Computed values

According to HSE06, an N vacancy with added OH near the interface of Al2O3 on GaN(0001) (1.5 Å deep in GaN, interface 1, Ga-face (0001) GaN/Al₂O₃) (remark: one site in one model; the defect moves or rebonds away from this site; includes a wider rearrangement of the stack; the passivant doesn't stay bonded at the defect; not checked against measurements) has a passivation reaction energy (negative if exothermic) exchanging atoms with O2 molecules and H2 molecules (Fermi level at mid-gap of GaN) of -2.98 eV and a passivation reaction energy (negative if exothermic) from H2O, releasing 1/2 H2 (Fermi level at mid-gap of GaN) of -0.36 eV.